Crystal; Space group; Case; Theory; Remark; Result; observed
orthorhombic cesium rubidium silver antimonide CsRbAgSb; Ama2, no. 40; ε_biax = -1.5% in the (001) plane; r2SCAN; -; ε(0) 10.5; -
Al6N2P2SbAs; P1; -; PET-OMAD-S (machine-learned potential); -; volume 17.7 A^3/atom; -
orthorhombic Cd2Pb2SSe2Te; Amm2, no. 38; -; TM; -; electron effective mass m* 0.58 mₑ; -
tetragonal ClHNa2O; P4mm, no. 99; -; r2SCAN+D3(BJ); -; theoretical band gap 4.66 eV; -
tetragonal strontium tungstate; -; -; r2SCAN; -; formation energy per atom -2.89 eV/atom; formation enthalpy = -398.3 kcal/mol, or -2.879 eV/atom (298 K)
rhombohedral In4P3Sb; R3m, no. 160; -; GFN1-xTB (tight binding); -; volume 28.2 A^3/atom; -
orthorhombic barium manganese oxide Ba2MnO3; Immm, no. 71; at the lattice parameters of Sr2MnO3; r2SCAN+rVV10; -; "density of electronic states g(E) within roughly 0.2 eV on either side of the Fermi level 0.121 states/eV per atom; spin polarization P close to the Fermi level 25.79 %; maximum atom-resolved spin moment 2.946 Bohr magnetons"; -
rhombohedral BBe2F2FrO3; R32, no. 155; ε_biax = +2% in the (0001) plane; r2SCAN; without LO-TO splitting; highest Γ-point phonon frequency 1246 1/cm; -